DFT results

1. Ta3Mo in Fm-3m, neutral Ta vacancy (next to 8 Ta), 32-atom cell, Ta-rich: DFT (PBEsol) defect formation energy 2.65 eV
2. BeLa<sub>3</sub>LuS<sub>7</sub> (beryllium lanthanum lutetium sulfide) in P6<sub>3</sub>, antimony substituting for sulfur (SbS) (site 1 of 3), 1 in 14: DFT (PBEsol) cell spin magnetic moment 0.944 Bohr magnetons, largest single-site spin moment (m<sub>max</sub>) 0.227 Bohr magnetons
3. AlB<sub>4</sub>N<sub>5</sub> in Imm2, carbon substituting for nitrogen (CN) (next to 3 B), 1 in 25: DFT (PBEsol) theoretical widest band gap in the vicinity of the Fermi level 2.654 eV, theoretical HOMO-LUMO gap 0.071 eV
4. Cr-Rh-Ni compound Cr<sub>4</sub>Rh<sub>4</sub>Ni<sub>5</sub> in I4/m, (110)-oriented surface, 6.5 Å film: DFT (PBEsol) DOS near E<sub>F</sub> (about ±0.2 eV) 1.377 states/eV per atom, near-E<sub>F</sub> spin polarization 24.41 %, largest single-site spin moment (m<sub>max</sub>) 2.494 Bohr magnetons
5. Cr-Co-Ni-Pt compound Cr<sub>2</sub>Co<sub>2</sub>NiPt<sub>3</sub> in Fmmm: DFT (PBEsol) (remark: doubtful) DOS near E<sub>F</sub> (about ±0.4 eV) 1.130 states/eV per atom, near-E<sub>F</sub> spin polarization 75.80 %, modulus of rigidity (Hill average) 141.1 GPa, isotropic Young's modulus in the Voigt–Reuss–Hill (VRH) scheme 351.9 GPa, highest phonon frequency at q = 0 for the cell used in the calculation 274.8 cm-1, largest single-site spin moment (m<sub>max</sub>) 2.472 Bohr magnetons
6. petedunnite (CaZnSi2O6) in C2/c, Ge substituting for Si, 1 in 8: DFT (r2SCAN) lattice parameter a 9.863 Å, b-axis lattice constant 8.954 Å, length of lattice vector c 5.281 Å, mean distance between the dopant and its 4 nearest neighbours 1.756 Å, atomic volume change ΔΩ/Ω<sub>0</sub> 1.017 %
7. Y-Rh-Zn compound YRhZn<sub>4</sub> in F-43m, neutral missing zinc atom (VZn), 24-atom cell: hybrid DFT (HSE06) theoretical widest band gap in the vicinity of the Fermi level 0.387 eV, theoretical HOMO-LUMO gap 0.000 eV
8. Cs-Na-Bi compound CsNa<sub>2</sub>Bi in P-3m1, (10-10)-oriented surface, 9.7 Å film: r2SCAN+SOC (remark: doubtful: the gap is so narrow that the bands may be crossed or inverted) theoretical energy band gap 0.08 eV